{"formula": "AgAuO2", "sg": "No. 47", "case": "on the lattice of AgCuO2", "xc": "DFT-PBEsol", "mean nearest-neighbour (NN) spacing [Å]": 2.001, "mean bond length between the Au site and its 4 nearest neighbours [Å]": 1.964}
{"formula": "AlB5N6", "sg": "No. 156", "case": "+2.25% biaxial strain in the (0001) plane, other dimensions held", "xc": "DFT-r2SCAN", "mean nearest-neighbour (NN) spacing [Å]": 1.581, "shortest N nearest-neighbour distance [Å]": 1.532, "maximum first-shell bond length around nitrogen [Å]": 1.652}
{"formula": "Li2TiN2", "sg": "No. 164", "case": "+2.4% uniaxial strain along [1-100], other dimensions held", "xc": "DFT-r2SCAN", "mean nearest-neighbour (NN) spacing [Å]": 2.003, "shortest Ti nearest-neighbour distance [Å]": 2.108, "maximum first-shell bond length around titanium [Å]": 2.142}
{"formula": "VTiSiC3", "sg": "No. 156", "case": "+2.4% shear strain between [11-20] and [1-100]", "xc": "DFT-r2SCAN", "mean nearest-neighbour (NN) spacing [Å]": 1.920, "shortest Ti nearest-neighbour distance [Å]": 1.996, "maximum first-shell bond length around titanium [Å]": 2.111}
{"formula": "HfTiZnCu", "sg": "No. 99", "case": "on the lattice of HfTiAuCu", "xc": "DFT-r2SCAN", "mean nearest-neighbour (NN) spacing [Å]": 2.731, "mean bond length between the Zn site and its 14 nearest neighbours [Å]": 2.932}
{"formula": "RbO2Cl", "sg": "No. 63", "case": "on the lattice of KO2Cl", "xc": "DFT-r2SCAN", "mean nearest-neighbour (NN) spacing [Å]": 1.882, "mean bond length between the Rb site and its 8 nearest neighbours [Å]": 2.912}
{"formula": "BaLa2Zn2", "sg": "No. 65", "case": "on the lattice of BaCa2Zn2", "xc": "DFT-r2SCAN", "mean nearest-neighbour (NN) spacing [Å]": 2.998, "mean bond length between the La site and its 6 nearest neighbours [Å]": 3.207}
{"formula": "GaBiO4", "sg": "No. 65", "case": "+6.75% shear strain between [100] and [001]", "xc": "DFT-r2SCAN", "mean nearest-neighbour (NN) spacing [Å]": 1.976, "shortest Ga nearest-neighbour distance [Å]": 1.949, "maximum first-shell bond length around gallium [Å]": 2.079}
{"formula": "Si3Al5", "sg": "No. 65", "case": "on the lattice of Ga3Al5", "xc": "DFT-r2SCAN", "remark": "doubtful: the k-mesh, or the interpolation on it, may be too coarse", "mean nearest-neighbour (NN) spacing [Å]": 2.778}
{"formula": "NiAuBi3", "sg": "P21/m", "case": "+6.75% shear strain between [010] and [001]", "xc": "DFT-r2SCAN", "mean nearest-neighbour (NN) spacing [Å]": 2.734, "shortest Ni nearest-neighbour distance [Å]": 2.600, "maximum first-shell bond length around nickel [Å]": 2.856}
{"formula": "FeRh2In", "sg": "No. 123", "case": "-4.5% uniaxial strain along [100], other dimensions held", "xc": "DFT-r2SCAN", "mean nearest-neighbour (NN) spacing [Å]": 2.609, "shortest In nearest-neighbour distance [Å]": 2.736, "maximum first-shell bond length around indium [Å]": 3.135}
{"formula": "Al2BiSbO8", "sg": "No. 65", "case": "on the lattice of Sc2BiSbO8", "xc": "DFT-r2SCAN", "mean nearest-neighbour (NN) spacing [Å]": 2.038, "mean bond length between the Al site and its 6 nearest neighbours [Å]": 2.043}